First-principles data

Calculations on the band of the Zr-O stretch of OH bonded to Zr (one mode per cell) at the reacting site after the step Zr-O-H* + Hf(NMe2)4 → Zr-O-Hf(NMe2)3* + HNMe2 (earlier: ZrCl4 binds at O-H and loses Cl as HCl, then H2O replaces the grafted group's Cl with OH, releasing HCl (three times)) on α-cristobalite SiO2(101) with 4.9 single silanols per nm² (1.6 nm² cell) with r²SCAN+rVV10 (remark: the product may have lower forms) yield an average length of the bonds undergoing the stretching vibration of 2.000 Å and a Cartesian force constant of the bonded pair projected onto the bond axis of 16.0 eV/Å².
Calculations on the band of the symmetric C-H stretch of CH3 bonded to N (2 modes per cell) at the reacting site after the step N-Hf(NH2)(NMe2)2* + NH3 → N-Hf(NH2)2(NMe2)* + HNMe2 (earlier: Hf(NMe2)4 binds at N-H and loses NMe2 as HNMe2, then NH3 replaces the grafted group's NMe2 with NH2, releasing HNMe2) on β-Si3N4(0001) with 6.0 NH2 and 6.0 NH per nm² (1.5 nm² cell) with r²SCAN+rVV10 (remark: the product may have lower forms) yield an average length of the bonds undergoing the stretching vibration of 1.104 Å and a Cartesian force constant of the bonded pair projected onto the bond axis of 26.5 eV/Å².